Computed values

We ran PBE+D3(BJ) on CaH2 [No. 225] (at 16 GPa) and found that its relative enthalpy ΔH vs. the P42/mnm polymorph is -255.4 meV/atom.